r²SCAN predicts that Sc2SiTe in I41/amd has a bulk modulus B_0 of 71 GPa.
r²SCAN predicts that Sc6GaSi2 in P-62m has a bulk modulus B_0 of 82 GPa.
r²SCAN gives Ba4Pd3Cu in Pmm2 a bulk modulus B_0 of 29 GPa.
r2SCAN+rVV10 gives LiSnSbSe3 in P21/c a bulk modulus B_0 of 28 GPa.